At the r2SCAN+D3(BJ) level, Ta4MoS10 (R3m, No. 160) shows an electronic density of states near the Fermi level (within about 0.4 eV) of 0.497 states/eV per atom.
At the PBEsol level, a neutral Pt vacancy in TiCoPtAl (I-4m2) (32-atom cell) shows an electronic density of states near the Fermi level (within about 0.4 eV) of 0.490 states/eV per atom.
According to r2SCAN, Ca3Cu7ZnAg (R-3m, No. 166) has an electronic density of states near the Fermi level (within about 0.4 eV) of 0.432 states/eV per atom.
At the LDA level, a neutral missing Al atom (v_Al) (next to 4 Ag and 8 Al) in Ag3Al5 (P2/m, No. 10) (32-atom host supercell) shows an electronic density of states near the Fermi level (within about 0.4 eV) of 0.340 states/eV per atom.
According to MS1, a Ga-on-Cr substitution (Ga_Cr) in C15 NbCr2 (1 of 16 replaced) has an electronic density of states near the Fermi level (within about 0.4 eV) of 0.883 states/eV per atom.
According to MS1, a neutral missing W atom (v_W) in WPt6In (P4/mmm, No. 123) (32-atom host supercell) has an electronic density of states near the Fermi level (within about 0.4 eV) of 0.535 states/eV per atom.
According to SOGGA, a La-on-Ba substitution (La_Ba) in Ba2Nb5O9 (P4/mmm, No. 123) (1 of 4 replaced) has an electronic density of states near the Fermi level (within about 0.4 eV) of 0.254 states/eV per atom.
According to optB88-vdW, Mg3PdAl (Pmmn, No. 59) has an electronic density of states near the Fermi level (within about 0.4 eV) of 0.368 states/eV per atom.
According to LDA (VWN), a Co-on-Mn substitution (Co_Mn) in MnRu2Sb (Fm-3m, No. 225) (1 of 8 replaced) has an electronic density of states near the Fermi level (within about 0.4 eV) of 0.691 states/eV per atom, a spin polarization near EF of 58.40 %, a total magnetic moment per cell of 30.41 μ_B and a highest spin moment of any atom of 3.425 μ_B.
At the r2SCAN level, a neutral missing Br atom (v_Br) in K2AuBr4 (P4/mmm, No. 123) (28-atom host supercell) shows an electronic density of states near the Fermi level (within about 0.4 eV) of 0.266 states/eV per atom.
At the HSE06 level, a Sn-on-Al substitution (Sn_Al) (site 2 of 4) in Sr3MgAl8 (R3m, No. 160) (1 of 32 replaced) (remark: doubtful) shows an electronic density of states near the Fermi level (within about 0.4 eV) of 0.456 states/eV per atom.
At the PBEsol level, a Mn-on-Cu substitution (Mn_Cu) in Ru2NiCu (P4/mmm, No. 123) (1 of 9 replaced) shows an electronic density of states near the Fermi level (within about 0.4 eV) of 1.250 states/eV per atom, a spin polarization near EF of 0.42 % and a highest spin moment of any atom of 2.297 μ_B.
At the r2SCAN+rVV10 level, a W-on-Zr substitution (W_Zr) in Zr2Al3 (Fdd2, No. 43) (1 of 12 replaced) shows an electronic density of states near the Fermi level (within about 0.4 eV) of 0.429 states/eV per atom.
According to HSE03, LuNbSi (P4/nmm, No. 129) has an electronic density of states near the Fermi level (within about 0.4 eV) of 0.656 states/eV per atom.
At the r2SCAN level, Sc substituting for Nb in NbMo7 (R-3m) (1 in 4) shows an electronic density of states near the Fermi level (within about 0.4 eV) of 0.499 states/eV per atom.
At the r2SCAN level, Ge2SbTe4 (P-1, No. 2) shows an electronic density of states near the Fermi level (within about 0.4 eV) of 0.330 states/eV per atom.
At the HSE06 level, a neutral missing La atom (v_La) (site 1 of 2) in La3Cu4Zn7 (C2/m, No. 12) (28-atom host supercell) shows an electronic density of states near the Fermi level (within about 0.4 eV) of 0.442 states/eV per atom.
According to r2SCAN+SOC, a neutral native Pt interstitial (Pt_i) in Ba2IrPt3Ge4 (P-4m2, No. 115) (30-atom host supercell) has an electronic density of states near the Fermi level (within about 0.4 eV) of 0.449 states/eV per atom.
At the AM05 level, an Au-on-Rh substitution (Au_Rh) (site 2 of 3) in La2Rh4NiAs3 (C222, No. 21) (1 of 12 replaced) shows an electronic density of states near the Fermi level (within about 0.4 eV) of 0.824 states/eV per atom, a spin polarization near EF of -8.90 %, a total magnetic moment per cell of 1.819 μ_B and a highest spin moment of any atom of 0.399 μ_B.
According to MVS, a neutral Ir-on-Rh antisite defect (Ir_Rh) in Ir3Rh (P4/mmm, No. 123) (32-atom host supercell) has an electronic density of states near the Fermi level (within about 0.4 eV) of 0.942 states/eV per atom.
According to SOGGA, a Ge-on-Ta substitution (Ge_Ta) in beta-ditantalum nitride (16.7% Ge doping) has an electronic density of states near the Fermi level (within about 0.4 eV) of 0.370 states/eV per atom.
According to PBEsol, a neutral Zr vacancy (14-fold site) in Zr6IrTe2 (P31m) (27-atom cell) has an electronic density of states near the Fermi level (within about 0.4 eV) of 0.767 states/eV per atom.
According to LDA, Zr3RuLi2 (P4/mmm, No. 123) has an electronic density of states near the Fermi level (within about 0.4 eV) of 1.021 states/eV per atom.
According to HSEsol, a neutral missing Ta atom (v_Ta) (site 2 of 3) in HfTa5W6 (C2/m, No. 12) (24-atom host supercell) has an electronic density of states near the Fermi level (within about 0.4 eV) of 0.768 states/eV per atom.
According to HSE12s, a Fe-on-Ti substitution (Fe_Ti) (site 1 of 2) in HfTi5Nb2N8 (I4/mmm, No. 139) (10% Fe doping) (remark: doubtful: the cells may be in different spin or electronic states, so their differences needn't come from the stated change) has an electronic density of states near the Fermi level (within about 0.4 eV) of 0.318 states/eV per atom, a spin polarization near EF of -3.38 % and a total magnetic moment per cell of 3.202 μ_B.
According to r2SCAN, a neutral native Ga interstitial (Ga_i) in Mg2Pt3Ga2 (R-3m, No. 166) (28-atom host supercell) has an electronic density of states near the Fermi level (within about 0.4 eV) of 0.200 states/eV per atom.
According to SG4, 4H-silver has an electronic density of states near the Fermi level (within about 0.4 eV) of 0.285 states/eV per atom.
At the r2SCAN level, La6Ge3I5 (P-1) shows an electronic density of states near the Fermi level (within about 0.4 eV) of 0.248 states/eV per atom.
According to HSEsol, a neutral missing Ta atom (v_Ta) in TiTaSn4 (I4/mcm, No. 140) (24-atom host supercell) has an electronic density of states near the Fermi level (within about 0.4 eV) of 0.453 states/eV per atom.
According to HSE06, a Co-on-Ti substitution (Co_Ti) (15-fold site) in pentatitanium trisilicide (P63/mcm, No. 193) (1 of 20 replaced) has an electronic density of states near the Fermi level (within about 0.4 eV) of 0.457 states/eV per atom.
At the mBEEF level, TiMnTe4 (P-3m1, No. 164) shows an electronic density of states near the Fermi level (within about 0.4 eV) of 0.459 states/eV per atom, a spin polarization near EF of 50.41 % and a highest spin moment of any atom of 3.582 μ_B.
According to r2SCAN+D3(BJ), PtInF6 (C2/m, No. 12) (remark: doubtful: a missing or small moment may come from starting with too little spin, or none) has an electronic density of states near the Fermi level (within about 0.4 eV) of 0.342 states/eV per atom.